vdW-DF gives tantalum niobium molybdenum selenide (Ta2Nb2MoSe10) (R3m) a D(E) averaged from about 0.4 eV below to about 0.4 eV above EF of 0.590 states/eV per atom. SevenNet-0 (machine-learned potential) predicts that Sn2SiGeO8 (I-4m2) has a formation enthalpy of -1.84 eV per atom.